- fluorinated m-HfO2(-111) at a coverage of 18.3 F atoms nm⁻², surface Hf atom (bonded to 5 F and 3 O; 2.0 Å below the adsorbate-free surface's top heavy atom) beside intact adsorbed acetylacetone (enol), coverage 0.76 × 10¹⁴ cm⁻²: r²SCAN ΔSCF on r²SCAN+rVV10 geometries (remark: its lab check passed, but had no case like this; the surface is metastable, as it has a lower form; a bond of the surface opens; less sure for a transition metal in a compound) XPS chemical shift of Hf 4f7/2 from the substrate component 0.90 eV, initial-state component of the Hf 4f7/2 binding energy shift with respect to the substrate line 0.57 eV, relaxation contribution to the Hf 4f7/2 chemical shift with respect to the substrate peak 0.33 eV